rhombohedral GeI$_{3}$ (R$\bar{3}$, rhombohedral)
functional: GLLB-SC
calculated E$_{g}$: 3.23 eV

tetragonal Zr$_{2}$CuAu$_{3}$ (P4mm, tetragonal)
functional: vdW-DF
remark: doubtful: it includes the strain energy of another functional's geometry
E$_{f}$: -0.43 eV atom⁻¹

monoclinic LuS$_{2}$ (P2$_{1}$/c, monoclinic)
functional: r2SCANh
calculated E$_{g}$: 1.27 eV

orthorhombic Fe$_{2}$Ni (Immm, orthorhombic)
functional: r2SCAN meta-GGA
remark: doubtful: it relaxed to a cell whose proportions differ from the given one's by over 8%
net magnetization: 2.16 μB/atom

trigonal Co$_{2}$PtCu$_{4}$Al$_{3}$ (P3m1, trigonal)
functional: MACE-MPA-0 (machine-learned potential)
isotropic shear modulus μ (Hill approximation): 40.90 GPa
VRH Young's modulus: 110.2 GPa
elastic stiffness coefficient c$_{11}$: 174.8 GPa
elastic stiffness coefficient c$_{12}$: 109.7 GPa
elastic stiffness coefficient c$_{13}$: 59.53 GPa
elastic stiffness coefficient c$_{33}$: 272.6 GPa

Cs2Ag3I2Br3 (C2/m)
functional: r2SCAN meta-GGA
remark: doubtful
m$_{h}$* (harmonic average over directions): 1.972 m0

CsLuTe2 (P63/mmc)
functional: CAM-B3LYP+SOC
elastic stiffness coefficient c$_{33}$: 56.09 GPa
elastic stiffness coefficient c$_{44}$: 17.09 GPa
Poisson's ratio (Hill): 0.246
v$_{L}$ (polycrystal): 2.982 km s⁻¹
transverse acoustic velocity v$_{T}$ in polycrystalline form: 1.730 km s⁻¹
Debye temperature derived from elastic moduli: 168.2 K

L12 AgCu$_{3}$
functional: DFT (PBEsol)
remark: doubtful: the k-mesh, or the interpolation on it, may be too coarse
DOS within ~0.2 eV of E$_{F}$: 0.335 states/eV per atom
average Fermi velocity: 8.786 10⁵ m/s

tetragonal ordered LaIn$_{0.5}$Ga$_{0.5}$ (P4/mmm, tetragonal)
functional: r2SCAN meta-GGA
calculated E$_{g}$: 0.00 eV

trigonal Rh2SrBaO6 (P3m1), +1.2% (0001) biaxial strain
functional: DFT (PBEsol)
mean atomic volume: 14.1 Å³/atom

Mo4Ru6CoNi (Cm), +1.5% uniaxial strain along [001]
functional: r2SCAN meta-GGA
DOS within ~0.4 eV of E$_{F}$: 0.998 states/eV per atom
energy difference ΔE with respect to the unstrained lattice: 2.735 meV/atom
uniaxial stress σ (positive in tension): 4.342 GPa

tetragonal CaIr$_{2}$Al$_{7}$ (I4/mmm, tetragonal)
functional: r2SCAN+rVV10+SOC
DOS within ~0.2 eV of E$_{F}$: 0.435 states/eV per atom